## HfTe5, neutral Te vacancy (site 3 of 5) in a sheet, 30-atom cell
DFT (r2SCAN) results
calculated widest gap near the Fermi level: 0.721 eV
calculated gap between filled and empty levels: 0.721 eV

## Cd2Hg3Zn2Te7 [Cm], neutral Te vacancy (site 3 of 7), 42-atom cell
HISS results
calculated widest gap near the Fermi level: 0.862 eV
calculated gap between filled and empty levels: 0.862 eV